First-principles data

Q: What does HSE06+D3(BJ) give for an O dangling bond (backed by one Al) with added H near the interface of amorphous Al2O3 on monolayer WSe2 (1.0 Å into the amorphous Al2O3 from interface 2) (remark: one site in one model; a nearby site is lower; a lower state of another sort isn't counted; includes a wider rearrangement of the stack; the defect moves or rebonds away from this site; a lower structure may be missing; not checked against measurements)?
A: The binding energy (positive if bound) relative to interstitial H 4.8 Å into the amorphous Al2O3 (Fermi level at the VBM of monolayer WSe2) is 1.81 eV, the binding energy (positive if bound) relative to interstitial H 4.8 Å into the amorphous Al2O3 (Fermi level at mid-gap of monolayer WSe2) is 1.81 eV and the binding energy (positive if bound) relative to interstitial H 4.8 Å into the amorphous Al2O3 (Fermi level at the CBM of monolayer WSe2) is 1.37 eV.

Q: What does HSE give for an O vacancy with added H near the Al₂O₃/Al₀.₂₅Ga₀.₇₅N(0001) interface (interface 1, Al₀.₂₅Ga₀.₇₅N (0001) (Ga face)/amorphous Al₂O₃, d = 0.8 Å into the Al₂O₃) (remark: one site in one model; a nearby site is lower; a lower state of another sort isn't counted; a lower structure may be missing; the passivant doesn't stay bonded at the defect; not checked against measurements)?
A: The binding energy (positive if bound) relative to interstitial H 4.8 Å into the amorphous Al2O3 (Fermi level at the VBM of Al0.25Ga0.75N) is -1.10 eV.